{"formula": "Ti in the symmetric tilt Σ3(111)/[1-10] GB of fcc Cu", "case": "substituting for Cu 2.1 Å from the boundary plane, one solute atom per 0.66 nm²", "xc": "DFT-r2SCAN", "remark": "this method missed its lab check", "E_seg relative to a substitutional site in bulk Cu (negative if bound) [eV]": 0.01}
{"formula": "zinc-blende GaSb", "sg": "F-43m", "case": "C on Ga's site", "xc": "DFT-HSE06", "nearest-neighbour distance dNN of C (neighbour: Sb), charge +1 [Å]": 2.31, "C displacement from the ideal lattice site, charge state +1 [Å]": 0.04}
{"formula": "wurtzite GaN", "sg": "P63mc", "case": "Se on N's site, in its lowest form at each charge", "xc": "DD-r²SCAN", "remark": "not checked against measurements", "lowest principal value of the force dipole tensor at defect charge q = +1, Fermi level at the top of the valence band (positive when it dilates the crystal) [eV]": 19.6, "P2 (principal elastic dipole components ordered P1 ≤ P2 ≤ P3, positive = expansive), q = +1, EF = E_VBM [eV]": 21.8, "P1 in the +1 charge state for EF = Ev (elastic dipole principal values ordered P1 ≥ P2 ≥ P3, positive for dilatation of the crystal) [eV]": 21.8}
{"formula": "RuCp2–NH3–H2 thermal Ru ALD process on Ru(0001)", "case": "doses: 10 Pa for 2 s then 100 Pa for 10 s then 100 Pa for 10 s, with 5 s purges", "xc": "a mean-field microkinetic model on RPBE//rev-vdW-DF2 (worse than guessing on published processes)", "remark": "this model missed its lab check; the model has no sink for the precursor's carbon, so any that stays limits growth; no growth of Ru; that may be false, as this functional puts deposition too far uphill", "net Ru GPC at 100 °C [atoms/nm²]": 0.00, "net Ru GPC at 200 °C [atoms/nm²]": 0.00, "net Ru GPC at 300 °C [atoms/nm²]": 0.00, "net Ru GPC at 400 °C [atoms/nm²]": 0.00}